Calculated properties

IrAl3 (No. 63) by PET-OMAD-S (machine-learned potential) => formation energy -0.61 eV/atom
Mg5Zn2O7 (No. 71) by HSE06 => formation energy -2.40 eV/atom
Ta2V2Si4AsP3 (No. 107) by r2SCAN => formation energy -0.55 eV/atom
TiNb5Ge3 (No. 146) by HSE06 => formation energy -0.08 eV/atom
Sr2VInAl2S8 (No. 111) by r2SCAN => formation energy -1.54 eV/atom
V5Ni (No. 65) by HSE06 (remark: doubtful: it includes the strain energy of another functional's geometry) => formation energy -0.05 eV/atom
TiTaSe4 (C2/m) by HSE06 (remark: doubtful: it includes the strain energy of another functional's geometry) => formation energy -0.81 eV/atom
CaCuF5 (No. 15) by r2SCAN+D3(BJ)-ATM (remark: not the ground state) => formation energy -2.75 eV/atom
BaPdCuSb2 (No. 129) by r2SCAN => formation energy -0.72 eV/atom
Cs2BaCdHgS4 (Cm) by MS2 (remark: doubtful: it includes the strain energy of another functional's geometry) => formation energy -1.19 eV/atom
CdZn2S2Te (No. 156) by SevenNet-l3i5 (machine-learned potential) => formation energy -0.60 eV/atom
ZrTiNbSb (No. 139) by r2SCAN+SOC => formation energy -0.39 eV/atom
WRh2 (I41/amd) by SG4 (remark: doubtful: it includes the strain energy of another functional's geometry) => formation energy -0.19 eV/atom
Cu4AlGa2BS8 (C2) by PET-OMAD-S (machine-learned potential) => formation energy -0.60 eV/atom
Pt4Cu2InGa (I4/mmm) by HSE06 => formation energy -0.56 eV/atom
IrCo3Ni (No. 160) by PBEsol => formation energy 0.08 eV/atom
Cs2Po5 (No. 12) by PBEsol => formation energy -0.47 eV/atom
SrIrSi (No. 198) by PBEsol => formation energy -0.68 eV/atom
KBaSb (P63/mmc) by PET-OMat-S (machine-learned potential) => formation energy -0.79 eV/atom
FeCu8 (No. 139) by r2SCAN (remark: not the ground state) => formation energy 0.08 eV/atom
MnFe7B8 (No. 8) by PBEsol => formation energy -0.47 eV/atom
Hf3Mn3GaSb2 (No. 189) by PBEsol => formation energy -0.01 eV/atom
BaY3Ru (P63/mmc) by PBEsol => formation energy -0.15 eV/atom
InGaN2 (No. 26) by r2SCAN => formation energy -0.34 eV/atom